Computed values

Crystal & Space group & Method & Result \\
\hline
Cs3HgI3 & R-3 & r2SCAN+rVV10 & Vzz at the Cs nucleus -1.65 ×10²¹ V/m²; EFG asymmetry parameter η at the Cs site 0.33; Cs quadrupolar coupling constant CQ (absolute value) 0.137 MHz; position of the highest-frequency peak in the cesium NQR spectrum 0.029 MHz; Vzz at the I nucleus -0.87 ×10²¹ V/m²; EFG asymmetry parameter η at the I site 0.29 \\
YAu2Sb & I4/mmm, No. 139 & DFT-r2SCAN & mean atoms-in-molecules (AIM) charge on Y 1.77 e; mean atoms-in-molecules (AIM) charge on Au -0.75 e; mean atoms-in-molecules (AIM) charge on Sb -0.27 e \\
K3VO3Se & R3c, No. 161 & DFT-r2SCAN & energy above hull (E_hull) 0.0 meV per atom; atomization energy per atom 4.43 eV per atom; calculated density 2.75 g/cm3 \\
KY2Ti2O5S2 & P4/mmm, No. 123 & DFT-r2SCAN & net magnetic moment μ 0.08 Bohr magnetons per atom \\